Simulation summary

IrCl(CO)$_{3}$* dissociation into IrCl(CO)$_{2}$* and CO* on Al-precovered Ir(111) (11.6 Al/nm²), in-plane cell area 1.03 nm²
functional: harmonic transition-state theory on optB88-vdW//rev-vdW-DF2
remark: the same calculation in rev-vdW-DF2 missed its lab check on clean surfaces' barriers; the search may have missed a lower arrangement of the layer; the path may rise further; only an estimate, as no saddle converged; may be too fast, as any rise to the separated fragments isn't counted; further bonds break past the saddle
log10 of the reactive uptake coefficient per gas-surface collision at T = 300 °C: -5.1

F-43m AlP host with sulfur incorporated at 1.56% of the phosphorus lattice positions (3.8×10²⁰ cm⁻³), neutral dopants in a periodic supercell, undoped r2SCAN lattice parameters, without SOC
functional: HSE06 on r2SCAN geometries
remark: not checked against measurements
penetration of the Fermi level into the conduction band: 0.237 eV

inward diffusion of H at the Pt(111) surface, the most weakly bound atom of an adsorbed layer of 10.6 H atoms/nm² (5 per cell), with the others left on the surface, from its most stable site up to 2.15 Å deep to that 2.15 to 4.3 Å deep
functional: rev-vdW-DF2
remark: not checked against measurements
overall classical barrier height (ZPE excluded): 0.24 eV
change in the energy barrier on including zero-point energy: 0.03 eV
pre-exp. factor (300 °C): 6.7e+12 s⁻¹

Si–N bond-breaking reaction between OH⁻ and a cluster mimicking silicon nitride (SiF$_{3}$-NHSiH$_{3}$) under aqueous conditions, 4 additional explicit water molecules, 1 M etchant, associative pathway, not the lowest path found
functional: ωB97M-V/C-PCM//B3LYP-D4
remark: this method missed its lab check; ωB97M-V's Si-N barriers are far below those from measured etch rates
ΔG‡(25 °C, largest rise from reactants or any earlier minimum): 58.3 kJ/mol

InGaZnO$_{4}$ in the amorphous phase, O atom (bonded to 2 In and 2 Zn; 3.68 Å from the defect) at an O vacancy with one H 3.5 Å away (charge -1; as H on metal; the missing O was bonded to 3 In and 1 Zn; the metals nearest to the vacant site are Zn at 1.5 Å, Zn at 1.7 Å, Zn at 1.8 Å, Zn at 2.4 Å and Zn at 3.2 Å)
functional: LAK on r2SCAN geometries
remark: such values missed their lab check; a learned potential made the glass; metals trap two of the electrons, and in HSE06 such forms are almost never as stable as charge +1; includes a lasting rearrangement of the glass
NQCC C_Q for ¹⁷O: 2.58 MHz

amorphous In-Ga-Zn oxide (In:Ga:Zn = 2:1:3), In atom (bonded to 6 O; 2.50 Å from the defect) at interstitial H (charge -1; as a hydroxyl; nearest metals In at 2.5 Å, In at 2.5 Å, Zn at 2.9 Å, In at 2.9 Å and Zn at 3.0 Å)
functional: HSE06 on r2SCAN geometries
remark: such values missed their lab check, which had only other elements; a learned potential made the glass; metals trap two of the electrons, and in HSE06 such forms are almost never as stable as charge +1; includes a lasting rearrangement of the glass
¹¹⁵In C_Q: 162 MHz

monoclinic HfO$_{2}$, Sc$_\text{Hf}$ defect, charge +1, spin 1, about C1 symmetry, nucleus: O with 1 Sc at 2.16 Å and 2 Hf at 2.16 to 2.23 Å, with the most spin
functional: HSE06
remark: a lower, rearranged state exists
¹⁷O principal hyperfine coupling constant (smallest in magnitude): 38.4 MHz
intermediate-magnitude principal value of the ¹⁷O hyperfine tensor: 38.6 MHz
principal component of A(¹⁷O) with the largest absolute value: -145 MHz
core-polarization contribution to the ¹⁷O isotropic hyperfine coupling constant: 51.7 MHz

a Ga vacancy near the interface of SiO2 on GaN(1-100), 1.5 Å into the GaN from interface 2, at a site bonded to 4 N
functional: HISS
remark: one site in one model; not converged with the cell's size; the same calculation in HSE06 missed its lab check
ε(-2/-3) − E$_{VBM}$, GaN: 3.19 eV

Ga$_{2}$O$_{3}$ in the amorphous phase, Ga atom (bonded to 4 O; to 5 O without the defect; 3.89 Å from the defect) at an O vacancy holding one H (charge +1; as H on metal; the missing O was bonded to 3 Ga; nearest metals Ga at 1.9 Å, Ga at 2.2 Å, Ga at 2.2 Å, Ga at 3.2 Å and Ga at 3.4 Å)
functional: r²SCAN
remark: not checked against measurements; a learned potential made the glass; without the cell's charged background, about 0.2 eV higher per unit of positive charge; with the core hole its sign may differ
Ga 1s binding energy shift without final-state effects, relative to the Ga average in the defect-free film: 0.53 eV
ΔE$_{B}$(Ga 1s, initial state) with respect to the same site in the defect-free cell: 0.16 eV

Nb$_{2}$N (P$\bar{3}$1m, no. 162), Ge$_\text{Nb}$ defect
functional: RPBE on r2SCAN geometries
remark: not checked against measurements
solution energy of Ge relative to bulk Ge and bulk Nb: 2.82 eV

HfC (Fm$\bar{3}$m, no. 225), Cd$_\text{i}$ defect
functional: r²SCAN
remark: not checked against measurements; it pushes an atom of C off its site
Cd defect formation energy (reference: elemental bulk Cd): 9.49 eV

initially bare amorphous Al2O3, after adsorbing 2.7 HBr per nm², 1.11 nm² cell
functional: rev-vdW-DF2//r2SCAN+rVV10
remark: a rebuilt layer, which a real surface needn't reach; one patch of a glass that a learned potential made
modification-induced vacuum level shift, measured against the potential deep inside the slab: 0.00 eV

Si (Fd$\bar{3}$m, no. 227), Zn dopant on the Si lattice site at the Shockley partial with 90° between its line and Burgers vector, Burgers vector 1/6⟨112⟩, line along ⟨110⟩, glide plane (111), core structure: glide set, with the double-period reconstruction, one defect per 15.4 Å of line
functional: r²SCAN
shortest interatomic distance to Zn at the core in charge state 0: 2.39 Å
q_Löwdin(Zn) at the dislocation core, defect charge q = 0: 1.22 e
distance from the dislocation core center to the most stable site, q = 0: 0.9 Å
Voronoi excess volume, before segregation, of its most favourable core site at charge 0: 2.3 %

product complex of the gas-phase abstraction Ti(N(CH3)2)2Cl2 + OH → Ti(CH3NCH2)(N(CH3)2)Cl2 + H2O, in the doublet electronic state
functional: ωB97X-D3(BJ)
S − S(separated reactants) at 298 K and 1 bar: -133.9 J/(mol K)
titanium–oxygen interatomic distance for the additional bond joining the reactants: 2.21 Å
Mayer bond order for the additional inter-reactant Ti-O bond: 0.38
Hirshfeld charge of the first reactant fragment: 0.01 e
N$_{α}$ − N$_{β}$ on the first reactant fragment: 0.99

the reactant complex of the gas-phase abstraction Hf(CH3O)4 + Br → Hf(CH3O)3(HCHO) + HBr, doublet
functional: ωB97M-V//ωB97X-D3(BJ)
remark: not checked against measurements
relative enthalpy at 298 K (vs. separated reactants): -24.0 kJ/mol

B1 MgO, F$_\text{O}$–Ti$_\text{Mg}$ pair, lowest-energy configuration for each charge state
functional: HSE06
remark: the pair may not be bound; the supercell may bias an open shell's anisotropy; not checked against measurements
formation enthalpy change ΔH$_{f}$ of the defect (q = +2, E$_{F}$ = E$_{VBM}$) at -1.5% hydrostatic volumetric strain: 96 meV
formation enthalpy change ΔH$_{f}$ of the defect (q = +2, E$_{F}$ = E$_{VBM}$) at +1.5% hydrostatic volumetric strain: -93 meV
formation energy shift for q = +2 at E$_{F}$ = E$_{V}$ under -2% in-plane biaxial strain on (001), energetically preferred orientation: 248 meV
formation energy shift for q = +2 at E$_{F}$ = E$_{V}$ under +2% in-plane biaxial strain on (001), energetically preferred orientation: -148 meV
strain-induced shift in formation energy for the lowest-energy defect orientation, uniaxial stress along [110], -1% strain, q = +2, E$_{F}$ = E$_{VBM}$: 100 meV
strain-induced shift in formation energy for the lowest-energy defect orientation, uniaxial stress along [110], +1% strain, q = +2, E$_{F}$ = E$_{VBM}$: 41 meV

BAs (F$\bar{4}$3m, no. 216), (111)[11$\bar{2}$] shear with a fixed superimposed hydrostatic pressure of 8 GPa, other stresses relaxed to their hydrostatic values, stress and strain in excess of the hydrostatic preload
functional: r²SCAN
Cauchy shear stress τ under 42% shear deformation: 21.7 GPa
Cauchy shear stress τ under 45.5% shear deformation: 21.8 GPa
Cauchy shear stress τ under 49% shear deformation: 21.8 GPa
Cauchy shear stress τ under 52.5% shear deformation: 21.7 GPa
Cauchy shear stress τ under 56% shear deformation: 21.3 GPa

antiferrodistortive SrTiO$_{3}$, Mn$_\text{Ti}$ defect, charge -2, spin 5/2, about Ci symmetry, nucleus: Ti with 6 O at 1.81 to 2.03 Å, 3.88 Å from the atom with the most spin, mean of 4 alike
functional: r2SCAN on HSE06 geometries
remark: not checked against measurements; some of the distortion may be the host's own
e²qQ/h of ⁴⁷Ti: -23.5 MHz

shorted FeCAP made of (001)-oriented Pca21 HfO$_{2}$ and W(110) electrodes, 8 cation planes thick, bcc W strained to fit the film, abrupt single-domain model, polarization counted from cubic fluorite, with 1/2 H added for each outermost cation at its top interface
functional: PBEsol with a finer k-mesh on r2SCAN+rVV10 geometries
remark: not checked against measurements
[E(P↑) − E(P↓)]/A: -0.12 J m-2

one adsorbed Au atom on an Ag(110) substrate
functional: transition-state theory on RPBE with r2SCAN+rVV10's prefactor
remark: the same calculation in r2SCAN+rVV10 missed its lab check on barriers; the prefactor is assumed, and may be tenfold off
adatom-surface atom exchange rate per path at 25 °C: 1.2e+08 s⁻¹
adatom-surface atom exchange rate per path at 100 °C: 7.7e+08 s⁻¹
adatom-surface atom exchange rate per path at 250 °C: 6.7e+09 s⁻¹
adatom-surface atom exchange rate per path at 400 °C: 2.2e+10 s⁻¹

In at the Mo/SiO$_{2}$ coincidence phase boundary, (110) plane of Mo against the O-terminated (0001) plane of α-quartz SiO$_{2}$, solute at its lowest-energy site, one per 1.19 nm², with SiO$_{2}$ strained -0.9% and -4.3% to fit a 17:6 surface-cell match at 4.7° rotation
functional: r²SCAN
remark: an idealized interface, with no sites tried inside the SiO2; the partner has distorted
solute-to-nearest-Mo distance for the In solute: 2.76 Å
solute-to-nearest-O distance for the In solute: 3.14 Å
solute-to-nearest-Si distance for the In solute: 3.45 Å
Bader partial charge of the In impurity atom: 0.12 e
V$_{Vor}$(In solute): 17.6 Å^3

hexagonal GeO$_{2}$, Y$_\text{Ge}$–H$_\text{i}$ pair, charge 0, C1 symmetry, local vibrational mode: the highest of 4, mainly a stretch of O-H
functional: r²SCAN
ν$_{harm}$: 3439 cm-1
vibrational wavenumber in the harmonic approximation using a cell with 72 sites and a single k point: 3357 cm-1
harmonic frequency with the defect's H replaced by D: 2505 cm-1
harmonic frequency ω with an O atom 0.98 Å away from the defect's H labeled as ¹⁸O instead of ¹⁶O: 3427 cm-1

fluorinated (101) surface of anatase TiO$_{2}$ carrying 5.2 terminal (singly bonded) and 5.2 bridging F per nm², surface Ti atom (bonded to 2 F and 4 O, and to O of the adsorbate; 1.5 Å below the adsorbate-free surface's top heavy atom) beside intact adsorbed MeOH, coverage 0.86 × 10¹⁴ cm⁻²
functional: r2SCAN ΔSCF on r2SCAN+rVV10 geometries
remark: its lab check passed, but had no case like this; its calibration, in a metal, may not carry over; functionals disagree widely; less sure for a transition metal in a compound
Ti 2p3/2 BE (vs. E$_{vac}$ of the adsorbate-free surface, one-point calibration to experiment): 465.87 eV

H adatom on Ru(0001) precovered with 11.8 H atoms per nm², in-plane cell area 1.02 nm²
functional: optB88-vdW//rev-vdW-DF2
remark: the same calculation in rev-vdW-DF2 missed its lab check on clean surfaces
ΔE$_{form}$, H$_{2}$(g) reference: -0.46 eV
change in adsorption energy relative to the clean surface (positive = weaker binding): 0.10 eV